DFT results

1. Sr2Ti6O13 (space group C2/m): r2SCAN+U constant-volume specific heat capacity at 298 K 0.599 kJ/(kg K)
2. Ag2BiInS4 (space group Pmn21): r2SCAN+rVV10 constant-volume specific heat capacity at 298 K 0.280 kJ/(kg K)
3. ordered Hf0.25Zr0.75O2 (space group I-42m): r2SCAN constant-volume specific heat capacity at 298 K 0.390 kJ/(kg K)
4. boron trichloride (BCl3) (space group P63/m): r2SCAN+rVV10 constant-volume specific heat capacity at 298 K 0.675 kJ/(kg K)
5. Ag2CdSnSe2S2 (space group C2): r2SCAN+rVV10 constant-volume specific heat capacity at 298 K 0.282 kJ/(kg K)
6. CuTa2O6 (space group P-1): r2SCAN constant-volume specific heat capacity at 298 K 0.321 kJ/(kg K)
7. LiGa(SeO3)2 (space group I-42d): r2SCAN constant-volume specific heat capacity at 298 K 0.556 kJ/(kg K)
8. ZnBeS2 (space group I-42d): r2SCAN constant-volume specific heat capacity at 298 K 0.589 kJ/(kg K)
9. Sr4N2Se (space group Cmcm): r2SCAN constant-volume specific heat capacity at 298 K 0.356 kJ/(kg K)
10. CdBeS2 (space group I-42d): r2SCAN constant-volume specific heat capacity at 298 K 0.450 kJ/(kg K)
11. GdBi2AuO6 (space group P2/m): r2SCAN constant-volume specific heat capacity at 298 K 0.239 kJ/(kg K)
12. ZnGaAsS (space group R3m): r2SCAN constant-volume specific heat capacity at 298 K 0.378 kJ/(kg K)
13. ordered ZnSe0.5S0.5 (space group P3m1): r2SCAN constant-volume specific heat capacity at 298 K 0.383 kJ/(kg K)
14. BaLaSi4N7 (space group P63mc): r2SCAN constant-volume specific heat capacity at 298 K 0.431 kJ/(kg K)
15. Ba2CoSi2O7 (space group P-421m): r2SCAN+U constant-volume specific heat capacity at 298 K 0.431 kJ/(kg K)
16. K2Ni3F8 (space group C2/m): r2SCAN+U constant-volume specific heat capacity at 298 K 0.691 kJ/(kg K)
17. orthorhombic potassium thiocyanate: r2SCAN constant-volume specific heat capacity at 298 K 0.804 kJ/(kg K)
18. Na8As2Se (space group C2/m): r2SCAN+rVV10 constant-volume specific heat capacity at 298 K 0.637 kJ/(kg K)
19. NiFeSe4 (space group P21/c): r2SCAN constant-volume specific heat capacity at 298 K 0.323 kJ/(kg K)
20. In3O3N (space group R-3m): r2SCAN constant-volume specific heat capacity at 298 K 0.343 kJ/(kg K)
21. RbTmO2 (space group R-3m): r2SCAN constant-volume specific heat capacity at 298 K 0.302 kJ/(kg K)
22. LiCu2AsS4 (space group I-42m): r2SCAN constant-volume specific heat capacity at 298 K 0.530 kJ/(kg K)
23. Mg2ScTaO6 (space group R3): r2SCAN constant-volume specific heat capacity at 298 K 0.502 kJ/(kg K)
24. MgAgAs-type LuNiSb: r2SCAN constant-volume specific heat capacity at 298 K 0.202 kJ/(kg K)
25. CsCa(NO2)3 (space group R3): r2SCAN constant-volume specific heat capacity at 298 K 0.635 kJ/(kg K)
26. GeSi2Se6 (space group C2/c): r2SCAN+rVV10 constant-volume specific heat capacity at 298 K 0.337 kJ/(kg K)
27. sodium manganese trifluoride (NaMnF3) (space group Pnma): r2SCAN+U constant-volume specific heat capacity at 298 K 0.824 kJ/(kg K)
28. ZnMnSi2O6 (space group C2/c): r2SCAN+U constant-volume specific heat capacity at 298 K 0.618 kJ/(kg K)
29. HoWO4Cl (space group C2/m): r2SCAN constant-volume specific heat capacity at 298 K 0.307 kJ/(kg K)
30. Cs2NaLi2I5 (space group C2/m): r2SCAN+rVV10 constant-volume specific heat capacity at 298 K 0.256 kJ/(kg K)
31. MnSn2(BO3)2 (space group C2/m): r2SCAN+U+rVV10 constant-volume specific heat capacity at 298 K 0.460 kJ/(kg K)
32. LiBaB3S6 (space group Cc): r2SCAN constant-volume specific heat capacity at 298 K 0.570 kJ/(kg K)